Calculated properties

Within r2SCAN, K3In(IO3)6 in P-1 is found to have a linear pressure coefficient of Eg of -23.4 meV/GPa, a calculated dE_g/d ln V of 0.69 eV, a calculated logarithmic volume derivative of the minimum direct bandgap of 0.52 eV and a bulk modulus under hydrostatic loading of 29.6 GPa.

Ag2Mg3F8 in C2/m was studied in r2SCAN, where its linear pressure coefficient of Eg equals -4.4 meV/GPa, its calculated dE_g/d ln V equals 0.28 eV, its calculated logarithmic volume derivative of the minimum direct bandgap equals 0.02 eV and its bulk modulus under hydrostatic loading equals 62.8 GPa.

AgCdGaTe3 in Cm was studied in r2SCAN+rVV10, where its linear pressure coefficient of Eg equals 49.8 meV/GPa, its calculated dE_g/d ln V equals -2.29 eV, its calculated logarithmic volume derivative of the minimum direct bandgap equals -2.29 eV and its bulk modulus under hydrostatic loading equals 46.1 GPa.

Ca3In2Si3O12 in Ia-3d was studied in r2SCAN, where its linear pressure coefficient of Eg equals 50.0 meV/GPa, its calculated dE_g/d ln V equals -7.15 eV, its calculated logarithmic volume derivative of the minimum direct bandgap equals -7.36 eV and its bulk modulus under hydrostatic loading equals 143 GPa.

Within r2SCAN, HgCo(SCN)4 in I-4 is found to have a linear pressure coefficient of Eg of -168 meV/GPa, a calculated dE_g/d ln V of 1.07 eV, a calculated logarithmic volume derivative of the minimum direct bandgap of 0.53 eV, a d ln μ/d ln V of the magnetic moment μ of 0.00 and a bulk modulus under hydrostatic loading of 6.4 GPa.

Si2SeS3 in Cm was studied in r2SCAN+rVV10, where its linear pressure coefficient of Eg equals -199 meV/GPa, its calculated dE_g/d ln V equals 2.37 eV, its calculated logarithmic volume derivative of the minimum direct bandgap equals 1.41 eV and its bulk modulus under hydrostatic loading equals 11.9 GPa.

Within r2SCAN, CaSi6N8 in Imm2 is found to have a linear pressure coefficient of Eg of -14.6 meV/GPa, a calculated dE_g/d ln V of 1.87 eV, a calculated logarithmic volume derivative of the minimum direct bandgap of 1.65 eV and a bulk modulus under hydrostatic loading of 128 GPa.

Within r2SCAN+rVV10, C4H8Cl3MoO2 in P-1 is found to have a linear pressure coefficient of Eg of -31.7 meV/GPa, a calculated dE_g/d ln V of 0.42 eV, a calculated logarithmic volume derivative of the minimum direct bandgap of 0.40 eV, a d ln μ/d ln V of the magnetic moment μ of 0.08 and a bulk modulus under hydrostatic loading of 13.4 GPa.

Within r2SCAN, SrB4O7 in Pmn21 is found to have a linear pressure coefficient of Eg of 39.3 meV/GPa, a calculated dE_g/d ln V of -6.29 eV, a calculated logarithmic volume derivative of the minimum direct bandgap of -5.95 eV and a bulk modulus under hydrostatic loading of 160 GPa.

BaSn2O3 in C2 was studied in r2SCAN, where its linear pressure coefficient of Eg equals -18.7 meV/GPa, its calculated dE_g/d ln V equals 0.74 eV, its calculated logarithmic volume derivative of the minimum direct bandgap equals 1.35 eV and its bulk modulus under hydrostatic loading equals 39.6 GPa.

Within r2SCAN+U, CaFeV(P2O7)2 in P1 is found to have a linear pressure coefficient of Eg of -11.4 meV/GPa, a calculated dE_g/d ln V of 0.70 eV, a calculated logarithmic volume derivative of the minimum direct bandgap of 0.63 eV, a d ln μ/d ln V of the magnetic moment μ of 0.03 and a bulk modulus under hydrostatic loading of 61.6 GPa.

Rb4Zr6CCl18 in C2/m was studied in r2SCAN+rVV10, where its linear pressure coefficient of Eg equals -25.2 meV/GPa, its calculated dE_g/d ln V equals 0.39 eV, its calculated logarithmic volume derivative of the minimum direct bandgap equals 0.30 eV and its bulk modulus under hydrostatic loading equals 15.3 GPa.

Within r2SCAN, InAlO3 in R-3 is found to have a linear pressure coefficient of Eg of 38.3 meV/GPa, a calculated dE_g/d ln V of -8.01 eV, a calculated logarithmic volume derivative of the minimum direct bandgap of -8.06 eV and a bulk modulus under hydrostatic loading of 209 GPa.

Within r2SCAN+rVV10, Sr6Te5 in C2/m is found to have a linear pressure coefficient of Eg of -18.5 meV/GPa, a calculated dE_g/d ln V of 0.57 eV, a calculated logarithmic volume derivative of the minimum direct bandgap of 0.66 eV and a bulk modulus under hydrostatic loading of 30.8 GPa.

Within r2SCAN, CaMgIn4S8 in R3m is found to have a linear pressure coefficient of Eg of 66.2 meV/GPa, a calculated dE_g/d ln V of -4.42 eV, a calculated logarithmic volume derivative of the minimum direct bandgap of -4.42 eV and a bulk modulus under hydrostatic loading of 66.8 GPa.

SrCa(SO4)2 in P-3m1 was studied in r2SCAN, where its linear pressure coefficient of Eg equals 24.3 meV/GPa, its calculated dE_g/d ln V equals -1.54 eV, its calculated logarithmic volume derivative of the minimum direct bandgap equals -1.54 eV and its bulk modulus under hydrostatic loading equals 63.4 GPa.